Computed values

r²SCAN+rVV10 with HSE06 band edges run on Ta2Se/ML ZrSe3 contact (remark: this method failed a lab check: a barrier's change between two contacts, against spectra) finished: n-type SBH = 0.602 eV, p-type SBH = 0.621 eV
r²SCAN with HSE06 band edges run on Pd contact on ZnS (001) (remark: this method failed a lab check: a barrier's change between two contacts on one III–V crystal; this method failed a lab check: a barrier's change between two nitrides or other such compounds on Si or Ge) finished: n-type SBH = 1.76 eV, p-type SBH = 1.59 eV [measured: Pd on ZnS: Schottky barrier for electrons = 1.87 eV (298 K, vacuum-cleaved surface, photoresponse)]
r²SCAN+rVV10 with HSE06 band edges run on Fm-3m Au(100) on F-43m BP(100) (remark: this method failed a lab check: a barrier's change between two metals on one substrate) finished: n-type SBH = 1.16 eV, p-type SBH = 0.791 eV [measured: Au on BP: Schottky barrier for holes = 0.87 eV (300 K)]
r²SCAN+rVV10 with HSE06 band edges run on Pm-3m HfRu (110) contact to P42/mnm ZnF2 (110), coincidence cell 4 (remark: this method failed a lab check: a barrier's change between two metals on one substrate) finished: n-type SBH = 0.839 eV, p-type SBH = 5.31 eV
r²SCAN+rVV10 with HSE06 band edges run on Cmcm YGe3 (001) contact to P63/mmc K3Sb (0001) (remark: this method failed a lab check: a barrier's change between two metals on one substrate) finished: n-type SBH = 0.0356 eV, p-type SBH = 0.833 eV
r²SCAN+rVV10 with HSE06 band edges run on P6/mmm HfB2 (11-20) contact to P63mc AlN (11-20), coincidence cell 3 (remark: this method failed a lab check: a barrier's change between two metals on one substrate) finished: n-type SBH = 1.52 eV, p-type SBH = 4.12 eV
r²SCAN+rVV10 with HSE06 band edges run on Mo (110) bonded to wurtzite-type ZnO (11−20) finished: n-type SBH = -0.451 eV
r²SCAN+rVV10 with HSE06 band edges run on R-3c Ni3C(01-12) on P42/mnm SnO2(100) (remark: this method failed a lab check: a barrier's change between two metals on one substrate) finished: n-type SBH = -0.0546 eV, p-type SBH = 2.91 eV
r²SCAN+rVV10 with HSE06 band edges run on P-3m1 Ta2C (10-10) contact to Fm-3m CaO (100) (remark: this method failed a lab check: a barrier's change between two metals on one substrate) finished: n-type SBH = 0.646 eV, p-type SBH = 4.67 eV
r²SCAN+rVV10 with HSE06 band edges run on Pm-3m HoTl (100) contact to Fm-3m LiF (100) (remark: this method failed a lab check: a barrier's change between two metals on one substrate; 4f levels left out) finished: n-type SBH = 3.77 eV, p-type SBH = 8.07 eV
r²SCAN+rVV10 with HSE06 band edges run on Fm-3m Pt (100) contact to Fm-3m BaTe (100) (remark: this method failed a lab check: a barrier's change between two metals on one substrate) finished: n-type SBH = 0.514 eV, p-type SBH = 1.53 eV
r²SCAN+rVV10 with HSE06 band edges run on I4/mmm ZrAl3 (001) contact to P4mm BaTiO3 (100) (remark: this method failed a lab check: a barrier's change between two metals on one substrate) finished: n-type SBH = 0.176 eV, p-type SBH = 3.11 eV